Computed values

When PoTe₃Se₈ [P2/m] is calculated with PET-MAD-S 1.6+D3(BJ) (machine-learned potential), the cell volume per atom is 28 Å3/atom.